Simulation summary

compound & case & method & remark & result \\
\hline
product complex of the gas-phase reaction Hf(N(CH3)2)3Cp + Si(OH)(NH2)3 → Hf(OSi(NH2)3)(N(CH3)2)2Cp + HN(CH3)2 & singlet; second reactant: a molecular model of a silanol on nitride; surface modeled: silicon nitride & ωB97X-D3(BJ) & - & H-N distance (bond that the reaction forms) 1.02 Å; H-N Mayer bond order (bond that the reaction forms) 0.92 \\
reactant complex of the gas-phase protolysis Rh(Me-amd)(CO)2 + HI → RhI(CO)2 + HMe-amd & singlet; HMe-amd: N,N'-dimethylacetamidine, Me-amd: N,N'-dimethylacetamidinate & ωB97X-D3(BJ) & - & H-N distance (bond that the reaction forms) 2.83 Å; H-N Mayer bond order (bond that the reaction forms) 0.00 \\
gas-phase reaction Hf(MeCp)2(CH3)2 + cyclo[NHSiH2NHSiH2] → Hf(cyclo[NSiH2NHSiH2])(MeCp)(CH3)2 + MeCpH & second reactant: a molecular model of a silazane ring of two Si; surface modeled: silicon nitride; MeCpH: 1-methylcyclopentadiene & ωB97X-D3(BJ) & a structure keeps a stray imaginary mode & H-N distance (reacting bond in the second reactant) 1.00 Å; H-N Mayer bond order (reacting bond in the second reactant) 0.96 \\
the transition state of the gas-phase addition MoO2Cl2 + NH3 → MoO(NH2)(OH)Cl2 & singlet path & ωB97X-D3(BJ) & - & H-N distance (breaking bond) 1.42 Å; H-N Mayer bond order (breaking bond) 0.30; Mo-N distance (forming bond) 2.15 Å; Mo-N Mayer bond order (forming bond) 0.81; H-O distance (forming bond) 1.12 Å; H-O Mayer bond order (forming bond) 0.61 \\
reactant complex of the gas-phase reaction Si(CH3)3(N(CH3)2) + Si(OH)(CH3)(OSiH3)2 → Si(CH3)(OSiH3)2(OSi(CH3)3) + HN(CH3)2 & singlet; second reactant: a molecular model of a silanol beside a methyl; surface modeled: a low-k organosilicate & ωB97X-D3(BJ) & - & H-N distance (bond that the reaction forms) 1.77 Å; H-N Mayer bond order (bond that the reaction forms) 0.11 \\
transition state of the gas-phase reaction MoO2Br2 + Si(NH2)4 → MoO(NHSi(NH2)3)(OH)Br2 & singlet path; second reactant: a molecular model of an amino group; surface modeled: silicon nitride & ωB97X-V & another of the model's groups binds in the highest saddle, which may lie too low & H-N distance (breaking bond) 1.46 Å; H-N Mayer bond order (breaking bond) 0.24; Mo-N distance (forming bond) 2.19 Å; Mo-N Mayer bond order (forming bond) 0.68; H-O distance (forming bond) 1.10 Å; H-O Mayer bond order (forming bond) 0.64 \\
prereaction complex for the addition MoO₂Br₂(g) + N₂H₄(g) → MoO(NH₂NH)(OH)Br₂(g) & S = 0 & ωB97X-D3(BJ) & - & H-N distance (bond that the reaction breaks) 1.02 Å; H-N Mayer bond order (bond that the reaction breaks) 0.98; Mo-N distance (bond that the reaction forms) 2.26 Å; Mo-N Mayer bond order (bond that the reaction forms) 0.53; H-O distance (bond that the reaction forms) 2.53 Å; H-O Mayer bond order (bond that the reaction forms) 0.00 \\
product complex of the gas-phase protolysis Hf(N(CH3)2)4 + HCl → Hf(N(CH3)2)3Cl + HN(CH3)2 & S = 0 & ωB97X-D3(BJ) & - & H-N distance (bond that the reaction forms) 1.02 Å; H-N Mayer bond order (bond that the reaction forms) 0.94 \\